PBEsol run on Nb3Mn7FeIn (space group P3m1) finished: near-Fermi-level density of states (DOS, window half-width ≈ 0.4 eV) = 1.234 states/eV per atom
r²SCAN run on YNi4GaAl2 (11-20) (space group R-3m), 6.0 Å film finished: near-Fermi-level density of states (DOS, window half-width ≈ 0.2 eV) = 0.591 states/eV per atom